First-principles data

amorphous In-Ga-Zn oxide (In:Ga:Zn = 10:1:1), In atom (bonded to 6 O; to 5 O without the defect; 2.99 Å from the defect) at interstitial H (charge +1; as a hydroxyl; nearest metals Zn at 2.5 Å, In at 2.8 Å, In at 2.9 Å, In at 3.0 Å and In at 3.0 Å) | HSE06 on r²SCAN geometries (remark: such values missed their lab check, which had only other elements; a learned potential made the glass; the structure isn't a minimum in HSE06; includes a lasting rearrangement of the glass; the sign means little, as η is near 1) | ¹¹⁵In quadrupole coupling C_Q (eQV_zz/h): -215 MHz
amorphous In-Ga oxide (In:Ga = 2:1), In atom (bonded to 5 O at 2.08 to 2.38 Å), defect-free, quenched sample 5 | LAK on r²SCAN geometries (remark: such values missed their lab check, which had only other elements; a learned potential made the glass) | ¹¹⁵In quadrupole coupling C_Q (eQV_zz/h): 234 MHz
amorphous In-Zn oxide (In:Zn = 5:1), In atom (bonded to 5 O; 3.45 Å from the defect) at an O vacancy (charge +2; the missing O was bonded to 3 In and 1 Zn; nearest metals Zn at 1.3 Å, In at 2.3 Å, In at 2.4 Å, In at 2.9 Å and Zn at 3.2 Å) | LAK on r²SCAN geometries (remark: such values missed their lab check, which had only other elements; a learned potential made the glass; includes a lasting rearrangement of the glass) | ¹¹⁵In quadrupole coupling C_Q (eQV_zz/h): -161 MHz
amorphous In-Ga-Zn-O (In:Ga:Zn = 3:2:1), In atom (bonded to 6 O at 2.10 to 2.25 Å), defect-free, quenched sample 4 | LAK on r²SCAN geometries (remark: such values missed their lab check, which had only other elements; a learned potential made the glass) | ¹¹⁵In quadrupole coupling C_Q (eQV_zz/h): -167 MHz
amorphous oxide of In and Ga in the atomic ratio 1:2, In atom (bonded to 7 O at 2.14 to 2.43 Å), defect-free, quenched sample 3 | LAK on r²SCAN geometries (remark: such values missed their lab check, which had only other elements; a learned potential made the glass; the sign means little, as η is near 1) | ¹¹⁵In quadrupole coupling C_Q (eQV_zz/h): 107 MHz
amorphous In-Zn oxide (In:Zn = 1:3), In atom (bonded to 5 O; 3.97 Å from the defect) at interstitial H (charge -1; as H on metal; nearest metals Zn at 1.6 Å, Zn at 1.7 Å, In at 3.0 Å, Zn at 3.0 Å and In at 3.1 Å) | LAK on r²SCAN geometries (remark: such values missed their lab check, which had only other elements; a learned potential made the glass; the structure isn't a minimum in HSE06; usually not the lowest form at this charge) | ¹¹⁵In quadrupole coupling C_Q (eQV_zz/h): 103 MHz
amorphous In-Ga-Zn-O (In:Ga:Zn = 1:1:2), In atom (bonded to 5 O; 3.90 Å from the defect) at an O vacancy holding two H (charge 0; as two H on metals; the missing O was bonded to 2 In and 2 Zn; nearest metals Zn at 1.8 Å, In at 2.2 Å, In at 2.4 Å, Zn at 2.6 Å and Ga at 3.3 Å) | HSE06 on r²SCAN geometries (remark: such values missed their lab check, which had only other elements; a learned potential made the glass) | ¹¹⁵In quadrupole coupling C_Q (eQV_zz/h): -226 MHz
amorphous In-Ga-Zn oxide (In:Ga:Zn = 2:3:1), In atom (bonded to 5 O at 2.04 to 2.14 Å), defect-free, quenched sample 5 | r²SCAN with semicore states (remark: such values missed their lab check, which had only other elements; a learned potential made the glass) | ¹¹⁵In quadrupole coupling C_Q (eQV_zz/h): 216 MHz
amorphous oxide of In and Ga in the atomic ratio 1:1, In atom (bonded to 5 O; 3.78 Å from the defect) at an O vacancy (charge +2; the missing O was bonded to 2 In and 2 Ga; nearest metals Ga at 2.0 Å, Ga at 2.1 Å, In at 2.4 Å, In at 2.5 Å and Ga at 3.2 Å) | LAK on r²SCAN geometries (remark: such values missed their lab check, which had only other elements; a learned potential made the glass) | ¹¹⁵In quadrupole coupling C_Q (eQV_zz/h): -207 MHz
InGaZnO₄ (amorphous, quench rate = 3 K/ps), In atom (bonded to 6 O; 3.73 Å from the defect) at an O vacancy (charge +2; the missing O was bonded to 2 In, 1 Ga and 1 Zn; nearest metals Zn at 2.3 Å, Ga at 2.3 Å, In at 2.4 Å, In at 2.4 Å and Zn at 3.7 Å) | HSE06 on r²SCAN geometries (remark: such values missed their lab check, which had only other elements; a learned potential made the glass) | ¹¹⁵In quadrupole coupling C_Q (eQV_zz/h): -285 MHz
amorphous In-Ga-Zn-O (In:Ga:Zn = 2:1:3), In atom (bonded to 6 O; 2.63 Å from the defect) at interstitial H (charge -1; as a hydroxyl; nearest metals Zn at 2.2 Å, In at 2.4 Å, In at 2.6 Å, Zn at 2.7 Å and Zn at 2.8 Å) | LAK on r²SCAN geometries (remark: such values missed their lab check, which had only other elements; a learned potential made the glass; it may ionize in a larger cell; metals trap two of the electrons, and in HSE06 such forms are almost never as stable as charge +1) | ¹¹⁵In quadrupole coupling C_Q (eQV_zz/h): -214 MHz
a-In₂O₃, In atom (bonded to 6 O; 2.63 Å from the defect) at interstitial H (charge -1; as a hydroxyl; nearest metals In at 2.5 Å, In at 2.6 Å, In at 2.8 Å, In at 2.8 Å and In at 3.0 Å) | LAK on r²SCAN geometries (remark: such values missed their lab check, which had only other elements; a learned potential made the glass; it may ionize in a larger cell; metals trap two of the electrons, and in HSE06 such forms are almost never as stable as charge +1; includes a lasting rearrangement of the glass) | ¹¹⁵In quadrupole coupling C_Q (eQV_zz/h): -205 MHz